First-principles data

bare C54-TiSi2(001), reaction C4H9S* → C4H9* + S* at a full inhibitor layer of butanethiol (bound by BuSH → C4H9S* + H*; 5.1 per nm²), 1.57 nm² cell by transition-state theory on rev-vdW-DF2//r²SCAN+rVV10 (remark: r2SCAN+rVV10 missed its lab check on layers' densities and losses; the slab has a lower form; with estimated vibrations) → forward activation energy from the Arrhenius equation at 250 °C 0.96 eV, lg(k$_{forward}$/s⁻¹) at 250 °C 4.4, log₁₀ of the forward reaction rate per surface site (s⁻¹) at 250 °C, back reaction ignored 4.4
bare tungsten(110), reaction C7H18NO2Si* → C3H8N* + C4H10O2Si* at a full inhibitor layer of (3-aminopropyl)triethoxysilane (bound by APTES → SiC7H18NO2* + C2H5O*; 1.3 per nm²), 1.48 nm² cell by transition-state theory on r²SCAN+rVV10 (remark: this method missed its lab check on layers' densities and losses; with estimated vibrations) → forward activation energy from the Arrhenius equation at 250 °C 0.74 eV, log10(A/s⁻¹) for the forward reaction at 250 °C 13.2, lg(k$_{forward}$/s⁻¹) at 250 °C 6.1, log₁₀ of the forward reaction rate per surface site (s⁻¹) at 250 °C, back reaction ignored 6.1
pristine NiSi(010) in the Pnma setting, where b is the smallest lattice parameter, reaction C5H14NSi* → CH2* + C4H12NSi* at a full inhibitor layer of (dimethylamino)trimethylsilane (bound by SiMe3(NMe2) → SiC5H14N* + ½ H2; 0.9 per nm²), 1.13 nm² cell by transition-state theory on r²SCAN+rVV10 (remark: this method missed its lab check on layers' densities and losses; the slab has a lower form; with estimated vibrations) → forward activation energy from the Arrhenius equation at 250 °C 2.04 eV, log10(A/s⁻¹) for the forward reaction at 250 °C 13.3, lg(k$_{forward}$/s⁻¹) at 250 °C -6.3, log₁₀ of the forward reaction rate per surface site (s⁻¹) at 250 °C, back reaction ignored -6.3
bare platinum(111), reaction C4H7O* → C4H6O + H* at a full inhibitor layer of butanal (bound by butanal → C4H7O* + ½ H2; 5.4 per nm²), 1.67 nm² cell by transition-state theory on r²SCAN+rVV10 (remark: this method missed its lab check on layers' densities and losses; the reference surface relaxed to a lower form) → forward activation energy from the Arrhenius equation at 250 °C 0.90 eV, log10(A/s⁻¹) for the forward reaction at 250 °C 12.8, lg(k$_{forward}$/s⁻¹) at 250 °C 4.2, log10 of the rate constant of the reverse reaction in s⁻¹ at 250 °C 6.4
amorphous Al2O3 with 7.2 OH per nm², reaction C6H12BO3* + H* → C6H13BO3 at a full inhibitor layer of pinacolborane (bound by HBpin + H* → BC6H12O2* + H2; 2.7 per nm²), 1.11 nm² cell by transition-state theory on HSE06-D3(BJ)//r²SCAN+rVV10 (remark: r2SCAN+rVV10 missed its lab check on layers' densities and losses; one patch of a glass that a learned potential made; the slab has a lower form) → forward activation energy from the Arrhenius equation at 250 °C 0.64 eV, lg(k$_{forward}$/s⁻¹) at 250 °C 7.0, log10 of the rate constant of the reverse reaction in s⁻¹ at 250 °C 12.2, E$_{A}$ (Arrhenius) for volatile product desorption at 250 °C 0.79 eV, log10 of the desorption rate constant of the gaseous product in s⁻¹ at 250 °C 10.5
Co native oxide surface model: wurtzite CoO(0001), 5.7 OH/nm², all bridging, reaction C4H12NOSi* + H* → C4H13NOSi at a full inhibitor layer of bis(dimethylamino)dimethylsilane (bound by SiMe2(NMe2)2 + H* → SiC4H12N* + C2H7N; 2.8 per nm²), 1.40 nm² cell by transition-state theory on rev-vdW-DF2//r²SCAN+rVV10 (remark: r2SCAN+rVV10 missed its lab check on layers' densities and losses; the saddle may be that of another motion; this method nearly closes the oxide's gap) → forward activation energy from the Arrhenius equation at 250 °C 1.26 eV, lg(k$_{forward}$/s⁻¹) at 250 °C 1.7, log10 of the rate constant of the reverse reaction in s⁻¹ at 250 °C 11.0
bare Ru(0001), reaction C3H4F3S* → C3H4F3* + S* at a full inhibitor layer of CF3C2H4SH (bound by CF3C2H4SH → C3H4SF3* + ½ H2; 5.7 per nm²), 1.57 nm² cell by transition-state theory on rev-vdW-DF2//r²SCAN+rVV10 (remark: r2SCAN+rVV10 missed its lab check on layers' densities and losses; with estimated vibrations) → forward activation energy from the Arrhenius equation at 250 °C 0.78 eV, lg(k$_{forward}$/s⁻¹) at 250 °C 5.6, log₁₀ of the forward reaction rate per surface site (s⁻¹) at 250 °C, back reaction ignored 5.6
amorphous SiO$_{2}$ with 4.1 OH per 100 Å² of surface, reaction C10H23OSi* + H* → C10H24OSi at a full inhibitor layer of (dimethylamino)dimethyl(octyl)silane (bound by SiMe2(nOct)(NMe2) + H* → SiC10H23* + C2H7N; 2.8 per nm²), 1.45 nm² cell by transition-state theory on rev-vdW-DF2//r²SCAN+rVV10 (remark: r2SCAN+rVV10 missed its lab check on layers' densities and losses; a higher saddle may lie on the way; an unconfirmed saddle; one patch of a glass that a learned potential made; the slab has a lower form; with estimated vibrations) → forward activation energy from the Arrhenius equation at 250 °C 1.72 eV, lg(k$_{forward}$/s⁻¹) at 250 °C -3.1, log10 of the rate constant of the reverse reaction in s⁻¹ at 250 °C 12.4
hydroxylated monoclinic HfO2(-111), with 2.3 terminal OH and 2.3 bridging OH per nm², reaction C3H9OSi* + H* → C3H10OSi at a full inhibitor layer of (dimethylamino)trimethylsilane (bound by SiMe3(NMe2) + H* → SiC3H9* + C2H7N; 3.1 per nm²), 1.31 nm² cell by transition-state theory on rev-vdW-DF2//r²SCAN+rVV10 (remark: r2SCAN+rVV10 missed its lab check on layers' densities and losses; a lower path may exist) → forward activation energy from the Arrhenius equation at 250 °C 0.77 eV, lg(k$_{forward}$/s⁻¹) at 250 °C 6.0, log10 of the rate constant of the reverse reaction in s⁻¹ at 250 °C 10.9
bare iridium(111), reaction C4H9S* → C4H9* + S* at a full inhibitor layer of butanethiol (bound by BuSH → C4H9S* + ½ H2; 5.7 per nm²), 1.59 nm² cell by transition-state theory on rev-vdW-DF2//r²SCAN+rVV10 (remark: r2SCAN+rVV10 missed its lab check on layers' densities and losses; with estimated vibrations) → forward activation energy from the Arrhenius equation at 250 °C 0.64 eV, lg(k$_{forward}$/s⁻¹) at 250 °C 7.0, log₁₀ of the forward reaction rate per surface site (s⁻¹) at 250 °C, back reaction ignored 7.0
bare copper(111), reaction C7H5O2* → C7H5O* + O* at a full inhibitor layer of benzoic acid (bound by PhCOOH → C7H5O2* + ½ H2; 5.4 per nm²), 1.48 nm² cell by transition-state theory on r²SCAN+rVV10 (remark: this method missed its lab check on layers' densities and losses; other bonds change too; with estimated vibrations) → forward activation energy from the Arrhenius equation at 250 °C 2.30 eV, log10(A/s⁻¹) for the forward reaction at 250 °C 13.2, lg(k$_{forward}$/s⁻¹) at 250 °C -9.0, log₁₀ of the forward reaction rate per surface site (s⁻¹) at 250 °C, back reaction ignored -9.0
disordered RuO2 layer on Ru(0001), with 3.8 OH per nm² (a model of ruthenium's native oxide), reaction C2H3O2* → CH3* + CO2 at a full inhibitor layer of acetic acid (bound by AcOH + OH* → C2H3O2* + H2O; 3.8 per nm²), 1.57 nm² cell by transition-state theory on rev-vdW-DF2//r²SCAN+rVV10 (remark: r2SCAN+rVV10 missed its lab check on layers' densities and losses; a higher saddle may lie on the way; a structure isn't fully relaxed; its electronic state is in doubt; one patch of a glass that a learned potential made) → forward activation energy from the Arrhenius equation at 250 °C 1.91 eV, lg(k$_{forward}$/s⁻¹) at 250 °C -4.7, log10 of the rate constant of the reverse reaction in s⁻¹ at 250 °C 5.0
hydroxylated w-ZnO(0001) with 5.6 bridging OH nm⁻², reaction C3H9OSi* + H* → C3H10OSi at a full inhibitor layer of (dimethylamino)trimethylsilane (bound by SiMe3(NMe2) + H* → SiC3H9* + C2H7N; 2.8 per nm²), 1.44 nm² cell by transition-state theory on r²SCAN+rVV10 (remark: this method missed its lab check on layers' densities and losses; the polar slab has an unscreened field; the saddle may be that of another motion) → forward activation energy from the Arrhenius equation at 250 °C 1.58 eV, log10(A/s⁻¹) for the forward reaction at 250 °C 13.2, lg(k$_{forward}$/s⁻¹) at 250 °C -2.0, log10 of the rate constant of the reverse reaction in s⁻¹ at 250 °C 9.5
bare TiN(100) slab, reaction 2 PC6H6O3* → PC6H6O2* + PC6H5O3* + HO* at a full inhibitor layer of phenylphosphonic acid (bound by PhPO3H2 → PC6H6O3* + ½ H2; 4.5 per nm²), 1.78 nm² cell by transition-state theory on optB88-vdW//r²SCAN+rVV10 (remark: r2SCAN+rVV10 missed its lab check on layers' densities and losses; a higher saddle may lie on the way; other bonds change too; with estimated vibrations) → forward activation energy from the Arrhenius equation at 250 °C 1.62 eV, lg(k$_{forward}$/s⁻¹) at 250 °C -1.3, log₁₀ of the forward reaction rate per surface site (s⁻¹) at 250 °C, back reaction ignored -1.3
bare cobalt(0001), reaction C6H17N2Si* → CH2* + C5H15N2Si* at a full inhibitor layer of bis(dimethylamino)dimethylsilane (bound by SiMe2(NMe2)2 → SiC6H17N2* + ½ H2; 0.7 per nm²), 1.47 nm² cell by transition-state theory on optB88-vdW//r²SCAN+rVV10 (remark: r2SCAN+rVV10 missed its lab check on layers' densities and losses; with estimated vibrations) → forward activation energy from the Arrhenius equation at 250 °C 0.21 eV, lg(k$_{forward}$/s⁻¹) at 250 °C 10.9, log₁₀ of the forward reaction rate per surface site (s⁻¹) at 250 °C, back reaction ignored 10.9
bare molybdenum(110), reaction C3H4F3S* → C3H4F3* + S* at a full inhibitor layer of CF3C2H4SH (bound by CF3C2H4SH → C3H4SF3* + ½ H2; 5.9 per nm²), 1.54 nm² cell by transition-state theory on rev-vdW-DF2//r²SCAN+rVV10 (remark: r2SCAN+rVV10 missed its lab check on layers' densities and losses; the top and products are at different molecules of the layer; with estimated vibrations) → forward activation energy from the Arrhenius equation at 250 °C 0.54 eV, lg(k$_{forward}$/s⁻¹) at 250 °C 8.3, log₁₀ of the forward reaction rate per surface site (s⁻¹) at 250 °C, back reaction ignored 8.3
bare cubic-phase TaN(100) with a distortion, reaction C4H12NSi* → CH3* + C3H9NSi* at a full inhibitor layer of bis(dimethylamino)dimethylsilane (bound by SiMe2(NMe2)2 → SiC4H12N* + C2H6N*; 1.3 per nm²), 1.54 nm² cell by transition-state theory on r²SCAN+rVV10 (remark: this method missed its lab check on layers' densities and losses; a structure isn't fully relaxed; its electronic state is in doubt; the ideal slab's distortion is peculiar to this cell; with estimated vibrations) → forward activation energy from the Arrhenius equation at 250 °C 1.52 eV, log10(A/s⁻¹) for the forward reaction at 250 °C 12.8, lg(k$_{forward}$/s⁻¹) at 250 °C -1.8, log₁₀ of the forward reaction rate per surface site (s⁻¹) at 250 °C, back reaction ignored -1.8